Calculated properties

r2SCAN gives the (11-20) surface of CoAuO2 (R-3m) (no spin) a surface energy per unit area of 1.6 J m-2. PBEsol predicts that the (110) surface of Zr3TaW2TcNiC4 (P4mm) (no spin) has a surface energy per unit area of 2.1 J m-2. r2SCAN predicts that the (10-14) surface of Na5PI2 (R-3m) has a surface energy per unit area of 0.2 J m-2. r2SCAN gives a (051)-oriented surface of FeNi$_{2}$ (Immm) a surface energy per unit area of 2.4 J m-2. r2SCAN+rVV10 predicts that a (112)-oriented surface of Rb$_{2}$KI$_{2}$ (P4/nmm) has a surface energy per unit area of 0.2 J m-2. r2SCAN predicts that a (101)-oriented surface of Pa$_{2}$Se$_{3}$ (Pnma) has a surface energy per unit area of 0.6 J m-2. r2SCAN+rVV10 gives a (100)-oriented surface of Cs$_{3}$AuPb$_{2}$Sn$_{2}$ (Pmmn) a surface energy per unit area of 0.3 J m-2. r2SCAN predicts that a (10-10)-oriented surface of NiPd$_{4}$ (P-3m1) has a surface energy per unit area of 1.7 J m-2. r2SCAN+U gives a (11-20)-oriented surface of FeSc$_{2}$AlO$_{6}$ (P31m) a surface energy per unit area of 1.2 J m-2. r2SCAN+rVV10 gives a (100)-oriented surface of AgHg$_{2}$InTe$_{4}$ (Pmn2$_{1}$) a surface energy per unit area of 0.3 J m-2. r2SCAN+U predicts that the (010) surface of CrMo2F9 (Cmcm) has a surface energy per unit area of 0.8 J m-2. r2SCAN gives a (001)-oriented surface of Ti$_{2}$MoFe$_{4}$Sn (P4/mmm) a surface energy per unit area of 1.7 J m-2. PBEsol gives a (100)-oriented surface of ScTi$_{14}$FeC$_{15}$H (I-4m2) a surface energy per unit area of 1.8 J m-2. r2SCAN predicts that a (20-1)-oriented surface of Ge$_{3}$N$_{4}$ (Cm) (remark: may be polar) has a surface energy per unit area of 0.6 J m-2. r2SCAN gives a (001)-oriented surface of LiBO$_{2}$ (Cc) a surface energy per unit area of 1.0 J m-2. r2SCAN gives the (0001) surface of Pb2ScOsO6 (R3) a surface energy per unit area of 0.0 J m-2.